Within PBEsol, Ba$_{3}$Mg$_{4}$Zn$_{2}$Sb$_{6}$ (P31m) (remark: doubtful) is found to have a mean electron mass of 0.12 m_e.

Within r2SCAN, CdAl4Sb2As2Se (Pm) is found to have a mean electron mass of 0.16 m_e.

CsRbSn$_{4}$Br$_{10}$ (I422) was studied in PBEsol (remark: doubtful), where its mean electron mass equals 0.39 m_e.

Within r2SCAN+rVV10, a two-dimensional structure of SnGeSTe (Pm) (1 layer thick) is found to have a mean electron mass of 0.20 m_e.

Within rVV10, a two-dimensional structure of GeO (Pca2$_{1}$) (number of layers: 2) is found to have a mean electron mass of 0.97 m_e.

Within LDA, Zn$_{3}$CdHg$_{2}$S$_{6}$ (P1) is found to have a mean electron mass of 0.08 m_e.

Within LDA, Bi$_{5}$SbSe$_{3}$Te$_{6}$ (Cm) (remark: doubtful: the gap is so narrow that the bands may be inverted) is found to have a mean electron mass of 0.10 m_e.

Within PBEsol, PbN3Br (P21/m) is found to have a mean electron mass of 0.95 m_e.

Within HSE06, MgAsP (Pna2$_{1}$) is found to have a mean electron mass of 0.47 m_e.

Al$_{4}$NPAs$_{2}$ (I$\bar{4}$2m) was studied in HSE06, where its mean electron mass equals 0.23 m_e.

Pb$_{2}$SBr$_{2}$ (Cmcm) was studied in r2SCAN+rVV10, where its mean electron mass equals 0.36 m_e.

In$_{2}$AlGa$_{3}$As$_{4}$Sb$_{2}$ (P1) was studied in r2SCAN, where its mean electron mass equals 0.04 m_e.

RbLiSnBr$_{3}$Cl$_{3}$ (P1) was studied in PBEsol, where its mean electron mass equals 0.79 m_e.

InAl$_{5}$Se$_{5}$S (Cm) was studied in r2SCAN+D3(BJ) (remark: doubtful), where its mean electron mass equals 0.46 m_e.

Within LDA, a sheet of InS (R-3m) (3 layers) is found to have a mean electron mass of 0.19 m_e.

Within r2SCAN, Rb$_{2}$CaZn$_{2}$S$_{4}$ (C2/m) is found to have a mean electron mass of 0.30 m_e.